Calculated properties

formula & space group & theory & remark & result \\
\hline
Ba$_{2}$BiTaO$_{6}$ & Amm2, No. 38 & MACE-MPA-0+D3(BJ) (machine-learned potential) & without LO-TO splitting & highest zone-center phonon frequency 753 cm-1 \\
Ag$_{4}$Cd$_{2}$Sn$_{2}$SOTe$_{6}$ & Cm, No. 8 & r2SCAN meta-GGA & - & volume 29.8 Å³/atom \\